Computed values

When In2S3 (R-3m, no. 166) is calculated with r2SCAN+rVV10, the lowest optical phonon at the zone centre (negative if imaginary) is -83.27 cm⁻¹. We ran PET-OMAD-S (machine-learned potential) on WRuAgAl (F-43m) and found that its lowest optical phonon at the zone centre (negative if imaginary) is 102.7 cm⁻¹. When an isolated sheet of Ga2TeSe (in-plane strain: +2%, biaxial) is calculated with DFT-PBEsol, the lowest optical phonon at the zone centre (negative if imaginary) is 47.81 cm⁻¹. We ran MACE-MPA-0 (machine-learned potential) on Ti3Co3Ge2Si (P-6, no. 174) and found that its lowest optical phonon at the zone centre (negative if imaginary) is 83.85 cm⁻¹. When SrCuOTe (Cmcm, no. 63) is calculated with DFT-PBEsol, the lowest optical phonon at the zone centre (negative if imaginary) is -162.0 cm⁻¹. When TiC (P63mc, no. 186) is calculated with DFT (r2SCAN), the lowest optical phonon at the zone centre (negative if imaginary) is -51.97 cm⁻¹. We ran DFT-PBEsol on In2PAs (P-4m2) (-2% uniaxial strain along [001]) and found that its lowest optical phonon at the zone centre (negative if imaginary) is 55.50 cm⁻¹. When Ti2Si2MoC5 (R3m) is calculated with PET-MAD-S 1.6 (machine-learned potential), the lowest optical phonon at the zone centre (negative if imaginary) is 89.75 cm⁻¹. When antiferrodistortive SrTiO3 ((001) biaxial strain, ε = -2%) is calculated with DFT (LDA), the lowest optical phonon at the zone centre (negative if imaginary) is -76.80 cm⁻¹. When TaWC (P3m1, no. 156) is calculated with DFT (r2SCAN), the lowest optical phonon at the zone centre (negative if imaginary) is 137.8 cm⁻¹. When Eu2MgO3 (Immm) is calculated with MACE-MPA-0 (machine-learned potential), the lowest optical phonon at the zone centre (negative if imaginary) is -168.6 cm⁻¹. When Sn3Si2Ge5 (R3m, no. 160) is calculated with MACE-MPA-0 (machine-learned potential), the lowest optical phonon at the zone centre (negative if imaginary) is 34.77 cm⁻¹.